| Crystal | Symmetry | Case | Functional | Result |
|---|---|---|---|---|
| monoclinic PbSnS2(010) | C2/m | 10.3 Å slab | DFT-HSE06 | calculated smallest valence-to-conduction band gap at the same k-point 0.165 eV |
| monoclinic SnGe2SeTe2 | Cm | - | DFT (LDA) | calculated smallest valence-to-conduction band gap at the same k-point 0.253 eV |
| Y2Ge3N4O3 | - | film, in (100) orientation,, approximately 8 Å thick, indexed in the unit cell of the ordered structure | MS-B86bl | calculated smallest valence-to-conduction band gap at the same k-point 1.036 eV |
| monoclinic Sr2TaN3 | C2/c | - | DFT-PBEsol | calculated smallest valence-to-conduction band gap at the same k-point 2.466 eV |
| rhombohedral SnGeO3 | R-3 | ultrathin sheet, layer number N = 1 | HISS | calculated smallest valence-to-conduction band gap at the same k-point 5.352 eV; directionally averaged hole effective mass (harmonic mean) 1.264 mₑ |
| trigonal Rb2KAt3(11-20) | P-3m1 | 10.4 Å slab | DFT-r2SCAN | calculated smallest valence-to-conduction band gap at the same k-point 3.418 eV |
| monoclinic SrTcO3(110) | C2/m | 10.4 Å slab | DFT-PBEsol | calculated smallest valence-to-conduction band gap at the same k-point 0.689 eV |
| CdHg4ZnS6 | Cm | - | HISS | calculated smallest valence-to-conduction band gap at the same k-point 1.429 eV |
| monoclinic ordered Sb2SSe0.5Te1.5 | Cm | - | HISS+SOC | calculated smallest valence-to-conduction band gap at the same k-point 0.783 eV |
| monoclinic Na2CN2(100) | C2/m | 14.2 Å slab | DFT (LDA) | calculated smallest valence-to-conduction band gap at the same k-point 2.539 eV |
| orthorhombic In2HfO5(001) | Cmcm | 10.7 Å slab | HISS+SOC | calculated smallest valence-to-conduction band gap at the same k-point 4.431 eV |
| rhombohedral ZrS2 | R-3m | ultrathin sheet, 3 layers thick | HISS | calculated smallest valence-to-conduction band gap at the same k-point 3.071 eV |